| compound | case | functional | remark | energy cost of removing a neutral SiCl group with both fragment and surface held rigid [eV] |
|---|---|---|---|---|
| slab of Si(100)-(2×1) with each dimer atom capped by one H and 0.8 caps per nm² subsequently exchanged for Cl | recoil ejection of SiCl from the surface, recoil group: whole SiCl, direction: outward normal, Si-Si bonds to surface: 3, depth of group's Si below highest atom: 1.94 Å, cell: 1.18 nm², temperature: 0 K | HSE06 on r2SCAN geometries | the same calculation in r2SCAN missed its lab check on differences between elements' cohesive energies | 6.48 |